First-principles data

hexagonal VPtAl in P63/mmc / r²SCAN, with independent particles / imaginary refractive index k of the film at 365 nm: 2.39 / Re(ñ) of the film at 365 nm: 2.41
hexagonal Ta2Co3Ge in P63/mmc / r²SCAN / shear modulus: 109 GPa / modulus of elasticity in tension: 281 GPa
InAsSe in P-1 / r²SCAN+rVV10 / calculated VBM–CBM gap: 0.07 eV
tetragonal SmAgSe2 in P-421m / Boltzmann equation in r²SCAN / fractional contribution of intermode tunnelling to κph at T = 300 K from the phonon Boltzmann equation in r2SCAN: 13.08 % / ratio of largest to smallest principal lattice thermal conductivity at 300 K from the phonon Boltzmann equation at the r²SCAN level: 1.07 / lattice contribution to the thermal conductivity along the least conducting axis at 300 K, calculated by solving the BTE with the r²SCAN functional: 1.17 W/mK / r2SCAN average phonon linewidth-to-frequency ratio at 300 K: 5.0 % / average lattice thermal conductivity at 300 K from the Boltzmann transport equation with r2SCAN: 1.19 W/mK
TlBi3O4Br2 in Amm2 / AMSET (on r²SCAN's bands) / photodiode electron mobility μn: 10.9 cm2/V·s / μp in the photodiode: 2.2 cm2/V·s
monoclinic FeCo4Ga in C2/m / r²SCAN, from the optical spectrum / free-carrier plasma energy: 5.97 eV
cubic MgMnCr4O8 in F-43m / derived from Berry phases under strain for piezoelectricity (r²SCAN+U, with HSE06's ε∞) / clamped-film sensing figure of merit: 0.3 GV/m
orthorhombic LiSrCu in Pnma / r²SCAN / RMS Fermi velocity vF,rms: 5.64 10⁵ m/s / plasma frequency along the a axis: 3.71 eV / ωp (E ∥ b): 3.83 eV / plasma energy along the c direction: 3.33 eV